Simulation summary

Ga5Al3P5As3 (Pm), O substituting for P (site 5 of 5), 1 in 10; r2SCAN; substitution energy: -1.15 eV
CrTi3C4 (R-3m), Mo substituting for Ti (site 2 of 2), 1 of 12 replaced; PBEsol (remark: doubtful: the cells may differ in a second way, such as a distortion that only some of them made, so their differences needn't come from the stated change); substitution energy: 1.20 eV
K2CuP (Cmcm), Ag substituting for Cu, 1 in 8; r2SCAN; substitution energy: 0.00 eV
Sc3As2Te (P63/mmc), Cl substituting for Te, 1 of 8 replaced; r²SCAN+SOC (remark: doubtful: it includes the strain energy of another functional's geometry); substitution energy: -0.08 eV
CaCo3B2 (P6/mmm), La substituting for Ca, 1 in 6; HSE06; substitution energy: -0.18 eV
Ga7CuBa2 (Cmm2), In substituting for Ga (site 2 of 5), 1 of 21 replaced; PBEsol; substitution energy: 0.27 eV
scheelite-type zirconium silicate, In substituting for Si, 1 of 10 replaced; MS0 (remark: doubtful: it includes the strain energy of another functional's geometry); substitution energy: 6.47 eV
Ca2PdZn4Si3 (P-4m2), Cd substituting for Ca, 1 in 8; optPBE-vdW (remark: doubtful: it includes the strain energy of another functional's geometry); substitution energy: 2.44 eV
HfPt2Ni (P4/mmm), Sc substituting for Hf, 1 in 8; SOGGA (remark: doubtful: it includes the strain energy of another functional's geometry); substitution energy: -0.18 eV
In3NiRh2Y3 (P31m), Lu substituting for Y, 1 of 9 replaced; r2SCAN; substitution energy: 0.08 eV
AlGa4P3Sb2 (Cm), In substituting for Ga (site 2 of 4), 1 of 12 replaced; PET-MAD-S 1.6 (machine-learned potential); substitution energy: 0.34 eV
2H-vanadium disulfide, Sc substituting for vanadium, 1 of 8 replaced; SevenNet-l3i5 (machine-learned potential) (remark: doubtful: it includes the strain energy of another functional's geometry); substitution energy: -0.16 eV